Simulation summary

* OH-terminated amorphous SiO2 (4.1 OH nm⁻²), reaction O-H* + Ti(NMe2)4 → O-Ti(NMe2)3* + HNMe2 (Ti(NMe2)4 = tetrakis(dimethylamido)titanium) at a full inhibitor layer of bis(dimethylamino)dimethylsilane (bound by SiMe2(NMe2)2 + H* → SiC4H12N* + C2H7N; 2.1 per nm²), less one molecule per cell,, 1.45 nm² cell, gas at 10 Pa: transition-state theory on ωB97M-V//r²SCAN+rVV10 (remark: not checked against measurements; one patch of a glass that a learned potential made; the reference layer relaxed to a lower form; the slab has a lower form; with estimated vibrations) Arrhenius activation energy of the reaction from the adsorbed state at 250 °C 0.07 eV, base-10 logarithm of the unimolecular rate constant from the adsorbed state in s⁻¹ at 250 °C 11.1, lg(k_rev/s⁻¹), T = 250 °C 6.2, log10 of the fraction of impinging molecules that react at 250 °C -0.7